Computed values

MgGeP2 (I-42d), +2.4% uniaxial strain along [001], other dimensions held; HISS; theoretical energy gap: 2.54 eV; vs lab value: unstrained MgGeP2 (sphalerite, F-43m): band gap 2.0 eV
Sc4S3O5 (Cm); HSE06; theoretical energy gap: 2.69 eV
Al$_{5}$Ni$_{2}$Ru$_{3}$ (P4/mmm); HSE06; theoretical energy gap: 0.00 eV
In3Ga2AlN6 (P3m1); HSE06; theoretical energy gap: 1.27 eV
2H-PbI$_{2}$; rev-vdW-DF2; theoretical energy gap: 2.12 eV; vs lab value: band gap 2.3 eV
Ag$_{4}$FrBr$_{5}$ (Immm); r²SCAN; theoretical energy gap: 1.13 eV
PbO$_{2}$ (I4$_{1}$/amd); r²SCAN (remark: doubtful: the gap is so narrow that the bands may be crossed or inverted); theoretical energy gap: 0.13 eV; vs lab value: PbO2 (β, P42/mnm): optical gap 1.7 eV
Ba2BO3Cl (P-3m1); HSE06; theoretical energy gap: 4.88 eV
Zn3Al2O6 (R3m), on the lattice of Zn3Ga2O6; RS-DDH; theoretical energy gap: 4.30 eV
Ta$_{3}$NaK$_{2}$O$_{9}$ (P$\bar{3}$m1); DD-r2SCANH; theoretical energy gap: 4.28 eV
AgCdZr$_{4}$ (P4/mmm); HSE06; theoretical energy gap: 0.00 eV
ordered MgS$_{0.5}$Se$_{0.5}$ (R$\bar{3}$m); HSE06; theoretical energy gap: 2.88 eV
BaAuCdGe2 (I-4m2); BLYP; theoretical energy gap: 0.00 eV
H$_{2}$P$_{2}$ZrO$_{6}$ (P$\bar{3}$); HSE06+D3 (remark: doubtful); theoretical energy gap: 6.17 eV
CaLaCd2 (Fm-3m); optB88-vdW; theoretical energy gap: 0.00 eV
MgAu3In2 (P-3m1), on the lattice of MgRh3In2; HSE06; theoretical energy gap: 0.00 eV
Bi$_{3}$Cs$_{3}$Te$_{2}$SSe$_{3}$ (Cm); r²SCAN; theoretical energy gap: 1.32 eV
Sn$_{2}$Ni$_{3}$Cu$_{3}$ (Fmmm), -1.5% biaxial strain in the (100) plane; optB88-vdW; theoretical energy gap: 0.00 eV
Hf2NbSe2Te4 (P3m1), +0.5% uniaxial strain along [11-20]; r2SCAN+D3(BJ)-ATM; theoretical energy gap: 0.00 eV
Ti3TaIn2 (P4/mmm); HISS; theoretical energy gap: 0.00 eV
Sn$_{2}$Mg$_{2}$Sr (I4/mmm); GGA-PBEsol; theoretical energy gap: 0.00 eV
SnPb$_{7}$Te$_{8}$ (P4/mmm); GGA-PBEsol; theoretical energy gap: 0.25 eV
Na$_{2}$CsSbSe$_{3}$S (Cm); HSE06; theoretical energy gap: 2.75 eV
HfCuN$_{2}$ (I4$_{1}$/amd); PBEsol+DMFT; theoretical energy gap: 0.00 eV